According to vdW-DF-cx, FeNi (space group Pm-3m) has a net magnetic moment of 1.72 μB per atom. In the lab, Fe0.5Ni0.5 (alloy, Fm-3m) shows a saturation moment per atom of 1.56 μB (single crystal, 300 K, disordered, volume magnetization).